Relaxed structures from a DFT study of the gas-phase ligand exchange RuOF4 + GeH4 → RuH(O)F3 + GeH3F

They can include metastable forms and fragments. Learned potentials proposed many of the starting structures.

The products' complex (4 F, 1 Ge, 4 H, 1 O and 1 Ru atoms, singlet), relaxed in ωB97X-D3(BJ):
11
pbc="F F F"
Ru 1.283 0.591 0.955
F 0.638 1.99 -0.098
F -0.522 0.374 1.381
F 1.377 -1.22 1.379
F 0.199 -0.527 -0.967
O 2.313 1.285 1.944
Ge -1.583 -0.649 -1.042
H -1.784 -1.222 -2.45
H 2.184 0.233 -0.266
H -1.988 -1.625 0.057
H -2.116 0.77 -0.892

The products' complex (4 F, 1 Ge, 4 H, 1 O and 1 Ru atoms, singlet), relaxed in ωB97X-V:
11
pbc="F F F"
Ru 1.284 0.585 0.946
F 0.613 1.981 -0.092
F -0.511 0.358 1.403
F 1.4 -1.22 1.379
F 0.191 -0.521 -0.918
O 2.323 1.289 1.919
Ge -1.59 -0.646 -1.042
H -1.747 -1.207 -2.459
H 2.181 0.237 -0.281
H -2.02 -1.63 0.04
H -2.126 0.773 -0.893
